DFT results

| crystal | system | theory | remark | mean length of the stretching bonds [Å] |
|---|---|---|---|---|
| amorphous SiO2 with 4.1 OH per nm² | band of the C-C stretch of CH bonded to two C (mixed with the bend of CH bonded to two C; the 3rd highest in wavenumber of 4 such; one mode per cell) at the reacting site after the step O-H* + SiPh(OMe)3 → O-SiPh(OMe)2* + MeOH, 1.5 nm² cell | rev-vdW-DF2 | one small patch, and a learned potential made the glass; the product may have lower forms | 1.406 |